compound & symmetry & system & method & remark & result & lab value \\
\hline
MgZnS2 & Cm & - & PET-OMat-S (machine-learned potential) & - & energy of mixing from ZnS and MgS in the P63mc structure 9.162 meV/atom & - \\
ordered InAl0.5Ga0.5O3 & R3, no. 146 & - & PBE+D3 & doubtful: it includes the strain energy of another functional's geometry & formation energy -1.94 eV/atom & - \\
Si2GeN4 & P2_1/m, no. 11 & (0 1 0) facet, 5.9 Å thick film & DFT-LDA & - & mean distance to the nearest neighbour 1.679 Å; distance between the film's outermost nuclei 4.911 Å; shortest distance between two atoms 1.602 Å & - \\
AlBNAs & Cm & - & GGA-PBEsol & - & lattice constant a 9.842 Å; lattice constant b 2.589 Å; lattice constant c 5.649 Å; density 3.166 g/cm³; mean distance to the nearest neighbour 1.724 Å; β of the conventional cell 112.6 ° & - \\
Ta2Nb4C3 & C2/m & neutral Ta-on-Nb antisite (site 1 of 2), 27-atom cell & GGA-PBEsol & - & density of states within about 0.4 eV of the Fermi level 0.403 states/eV per atom & - \\
cubic BAs & F-43m & (110) surface, 15.2 Å film & LAK & doubtful: it includes the strain energy of another functional's geometry & surface energy 1.60 J/m2 & - \\
ordered Si0.25Ge0.75 & P-4m2, no. 115 & - & GGA-PBE & - & bulk modulus 68 GPa & - \\
CoCu & C2/m & (100) surface, 16.5 Å film & GGA-PBE & - & work function 4.84 eV & - \\
MgZn4Te5 & R3m & - & GGA-PBE & - & theoretical smallest direct gap 1.147 eV & - \\
ordered MoS1.5Se0.5 & Pmm2, no. 25 & Se_i[0], cell size N_atoms = 24 & r2SCAN+D3(BJ) & - & largest shift of a host atom 1.011 Å & - \\
B1 hafnium nitride & - & (0 0 1) facet, 18.2 Å thick film & r2SCAN+SOC & - & work function 2.17 eV & HfN (Fm-3m): work function 3.7 eV \\
Ru2TaTi & Fm-3m, no. 225 & (1 1 0) facet, 8.8 Å thick film & GGA-PBE & doubtful & density of states within about 0.2 eV of the Fermi level 0.723 states/eV per atom & - \\
Au3AgCs4O4 & Fmm2, no. 42 & - & GGA-PBE & - & theoretical widest gap near the Fermi level 1.355 eV; theoretical gap between filled and empty levels 1.355 eV & - \\
Fe3Al & Fm-3m & Si substituting for Al, 1 in 8 & GGA-PBEsol & - & density of states within about 0.4 eV of the Fermi level 0.960 states/eV per atom; spin polarisation near the Fermi level -19.81 %; net spin moment of the cell 45.35 μB; largest spin moment on one atom 2.380 μB & - \\
AgKTe & P4/nmm, no. 129 & - & GGA-PBEsol & - & lattice constant a 4.720 Å; lattice constant c 7.880 Å; density 5.195 g/cm³; mean distance to the nearest neighbour 3.080 Å; shortest distance between two atoms 2.887 Å & - \\
Si5CGe4 & R3m & (11-20) surface, 7.5 Å film & GGA-PBEsol & - & work function 4.83 eV & - \\
GaIn2AsSb2 & Imm2, no. 44 & (0 1 0) facet, 19.9 Å thick film & GGA-PBEsol & - & surface energy 0.47 J/m2 & - \\
TaInS2Se2 & P2_1/c, no. 14 & - & rev-vdW-DF2 & - & density of states within about 0.4 eV of the Fermi level 0.334 states/eV per atom & - \\
TiCdBrCl5 & - & atomically thin sheet & PET-OMat-S (machine-learned potential) & - & formation energy -1.50 eV/atom & - \\
NaSbO2 (sodium antimonite) & C2/c, no. 15 & (0 0 1) facet, 10.9 Å thick film & MACE-MPA-0 (machine-learned potential) & - & surface energy 0.39 J/m2 & - \\
Hf2CN & R-3m & Ti substituting for Hf, 12.5% Ti & GGA-PBEsol & - & density of states within about 0.4 eV of the Fermi level 0.245 states/eV per atom & - \\
SnO2 (tin dioxide) & Pbca, no. 61 & Sn_i[0], cell size N_atoms = 48 & HSE06+D3(BJ)-ATM & - & theoretical widest gap near the Fermi level 1.437 eV; theoretical gap between filled and empty levels 0.992 eV & undoped SnO2 (rutile, P42/mnm): band gap 3.7 eV \\
ordered GaTe0.25Se0.5S0.25 & P3m1, no. 156 & Sb_Se (site 1 of 2), 1 of 8 replaced & PBEsol+D3(BJ) & doubtful & net spin moment of the cell 0.075 μB; largest spin moment on one atom 0.014 μB & - \\
Zr3Ti3V2C4N4 & P2/m & - & revTPSS & - & theoretical band gap 0.00 eV & - \\